Computed values

Compound & Space group & System & Functional & Remark & Result \\
\hline
amorphous SiO2 with 4.1 Si-CH3 per nm² & - & surface Si atom (bonded to 2 O and C, and to O of the adsorbate; 0.1 Å below the adsorbate-free surface's top heavy atom) beside intact adsorbed OH, coverage 0.69 per nm² & r²SCAN+rVV10 & one small patch, and a learned potential made the glass; at best metastable, as a reacted form is lower; a bond of the surface opens & Si–O bond length 1.64 Å; Si–C bond length 1.84 Å; surface–adsorbate Si–O bond length 1.63 Å \\
Hf1 O4 Zr1 & Pc & pair made of a Hf monovacancy and a Si-on-Hf substitution (V$_{\mathrm{Hf}}$–Si$_{\mathrm{Hf}}$), orthorhombic (polar), alternately stacked (001) planes of Hf and Zr, defect charge -4, C1 point symmetry & RPBE at r²SCAN's lattice & - & smallest bond length r(Si–O) at the defect centre 1.591 Å \\